orthorhombic tin selenide in Pnma, freestanding sheet, 3L by DFT (LDA) (remark: doubtful) → cleavage energy 0.43 J/m²
theta-alumina, Ga_Al (6-fold site), on 1 of 12 sublattice sites by DFT-PBEsol → lattice constant a 11.86 Å, lattice constant b 2.935 Å, lattice constant c 5.650 Å, mean distance from the doped site to its 6 nearest neighbours 1.995 Å, change in volume per atom 1.167 %
hcp Ru in P63/mmc, (0001) surface, 4.3 Å film by DFT-PBEsol → density of states within about 0.2 eV of the Fermi level 1.339 states/eV per atom
wurtzite AlSb in P63mc, (11-20) surface, 10.9 Å film by PET-MAD-S 1.6 (machine-learned potential) → surface energy 0.61 J/m²
orthorhombic HfSnO₄(010) in Pnc2, 9.8 Å thin film by DFT (LDA) → electron affinity 5.57 eV
monoclinic zirconium titanate(100) in C2, 4.9 Å thin film by SevenNet-l3i5+D3(BJ) (machine-learned potential) → surface energy 0.88 J/m²
trigonal Pb₃C₂Ge in P3m1, neutral v_Ge, 24-atom simulation cell, with respect to the elemental phases by DFT-PBE → formation energy -1.42 eV
hexagonal-diamond germanium(101̄1) in P6₃/mmc, 10.9 Å slab, dangling bonds saturated with H by DFT (LDA) → ionization potential 4.06 eV
CsCl-type iron monoaluminide(110), 8.0 Å thin film by DFT-PBE → net magnetic moment 0.72 μB per atom
MgNb2O6 in P-421m, (100) surface, 4.8 Å film by DFT-PBE → surface energy 0.67 J/m²
rocksalt zirconium nitride in Fm3̄m, Nb_Zr, on 1 of 16 sublattice sites by DFT-PBE (remark: doubtful: the k-mesh, or the interpolation on it, may be too coarse) → density of states within about 0.4 eV of the Fermi level 0.305 states/eV per atom
trigonal platinum disulfide in P3̄m1, freestanding sheet, 2L by hybrid DFT (HSE06) → theoretical smallest direct gap 1.923 eV
orthorhombic cadmium antimonide(010) in Pbca, 4.1 Å thin film by DFT (LDA) → electron affinity 3.66 eV
monoclinic PtPdCu₂ in C2/m by DFT-PBE → bulk modulus 173 GPa
Cs2PdI2F4 in C2/m, (100) surface, 4.4 Å film by DFT-PBE → mean distance to the nearest neighbour 2.362 Å, distance between the film's outermost nuclei 2.690 Å, shortest distance between two atoms 1.979 Å
cubic ZnPb₃ in Pm3̄m by RPBE (remark: doubtful) → density of states within about 0.4 eV of the Fermi level 0.525 states/eV per atom